| Compound | Space group | Case | experimental value | Theory | Remark | Theoretical bandgap energy [eV] |
|---|---|---|---|---|---|---|
| CuInO₂ | C2, monoclinic | fixed CuGaO₂ cell | - | GGA-PBEsol | - | 0.00 |
| Ba3SrGe2O8 | Amm2 | +4.5% shear strain between [100] and [010] | - | GGA-PBEsol | - | 2.53 |
| Sr₂CaBr₆ | C2/m, monoclinic | +1.5% uniaxial deformation along [001] | - | r2SCAN+D3(BJ) | - | 4.90 |
| Ta₄Au | Fmmm, orthorhombic | - | - | TM | - | 0.00 |
| PdPbS | Pca21 | - | - | GGA-PBEsol | - | 0.00 |
| CrMn₂Pd | Fm-3m, cubic | fixed CrMn₂Ni cell | - | MS-B86bl | doubtful | 0.00 |
| CuFeO₂ | P6₃/mmc, hexagonal | ++−− spin pattern | CuFeO2 (R-3m): band gap 1.5 eV (p-type) | AM05+U | doubtful: it relaxed to a cell whose proportions differ from the given one's by over 8% | 1.32 |
| MgSbTe₂I | C2/m, monoclinic | - | - | HSE | - | 1.75 |
| GaB4As3PSb | P1 | at 6 GPa | - | r2SCAN0 | - | 2.23 |
| CO2 | P42/mnm | at 2 GPa | - | PBEsol+D3(BJ) | - | 7.23 |
| Fr₃KBr₄ | Cmmm, orthorhombic | +1.5% uniaxial deformation along [010] | - | HSE | - | 4.89 |
| Hf2Ni2AlAs | I-42d | -1% uniaxial strain along [001] | - | HSE | - | 0.70 |